| Compound | Functional | Work of separation [J/m²] | Shortest distance across [Å] | Interface dipole [eV] |
|---|---|---|---|---|
| film of ZrO₂(111) [Fm3̄m] on GaS(0001) [P6₃/mmc] | r2SCAN+rVV10 | 0.461 | 3.20 | 0.704 |